formula  case  method  remark  ΔE‡ (from the start of the path) [eV]  reverse barrier height with respect to the products in their adsorbed state [eV]  overall energy barrier including desorption (largest rise from any state to a later one) [eV]
hydroxylated α-cristobalite SiO2(101) with 4.9 single silanols per nm²  reaction O-V(NMe2)3* → O-VH(NMe2)2* + MeN=CH2 (β-hydride elimination; following O-H* + V(NMe2)4 → O-V(NMe2)3* + HNMe2; the grafted V is bonded to one O of the surface), surface cell area 1.63 nm²  r2SCAN+rVV10  not checked against measurements; the reference surface isn't in its lowest form  2.22  0.67  2.47